Computed values

hexagonal C1 Si1 (P-6m2) was studied in PET-OMat-S (machine-learned potential), where its energy relative to the P63mc (form 1) phase equals 1315 meV/atom.
Within PBE, trigonal ordered Mg0.5Zn0.5O (P3m1) (under 5 GPa) is found to have a wavenumber of the lowest-lying optical phonon at the Brillouin zone centre (negative if imaginary) of 128.4 cm^-1, a direction-averaged optical dielectric constant of 3.706 and a n_∞ (orientational average) of 1.925.
Within LDA, tetragonal Ba2 O6 Sn1 Ti1 (P4/mmm) is found to have a computed bandgap energy of 2.37 eV.
LaBiGa2O6 (I-42m) was studied in r2SCAN (remark: doubtful), where its directionally averaged hole effective mass (harmonic mean) equals 1.477 m_0.
Within r2SCAN, rocksalt LaN (remark: doubtful: the gap is so narrow that the bands may be crossed or inverted) is found to have a computed E_g^dir of 0.029 eV.
Within r2SCAN, K4CdP2 (R-3m) is found to have an electron band mass of 0.29 m_0.
Within r2SCAN, rhombohedral Ga6 In1 Sb7 (R3m) (+1% uniaxial strain parallel to [11-20]) is found to have a strain energy of 0.711 meV/atom and a σ_uniaxial (tensile > 0) of 0.786 GPa.
Within TPSS, rhombohedral Ce1 Ti1 (R-3m) is found to have a formation energy from the elements of 0.28 eV per atom.
Within rev-vdW-DF2, trigonal N4 Nb2 Ta1 V1 (P3m1) (remark: doubtful: it includes the strain energy of another functional's geometry) is found to have a formation energy from the elements of -1.31 eV per atom.
Within WC, triclinic Hf2 O8 Si1 Sn1 (P-1) (+1% isotropic strain within the (010) plane) (remark: doubtful: it includes the strain energy of another functional's geometry) is found to have a strain energy of 2.489 meV/atom.
Within r2SCAN, tetragonal Al1 Ir1 Ru1 Ti1 (P4mm) (+3.6% isotropic strain within the (110) plane) (remark: without LO-TO splitting) is found to have a highest optical phonon frequency at Γ of 376 cm^-1.
tetragonal ordered In0.5Ga0.5N (P-4m2) (+0.5% isotropic strain within the (001) plane) was studied in r²SCAN+D4 (remark: without LO-TO splitting), where its highest optical phonon frequency at Γ equals 631 cm^-1.
Within PBE+U, monoclinic Co2 O7 P1 Sn1 (Cm) is found to have an average volume per atom of 12.5 A^3/atom.
trigonal Cd2 S3 Se1 Zn2 (P3m1) was studied in Stillinger-Weber (force field), where its average volume per atom equals 22.8 A^3/atom.
Within r2SCAN, Ba2CoSi2O7 (P-421m) is found to have a net magnetization of 0.00 μ_B/atom.
Within GFN1-xTB (tight binding), Ga2AlAs3 (I-4m2) (+2% biaxial strain in the (001) plane) is found to have an average volume per atom of 23.6 A^3/atom.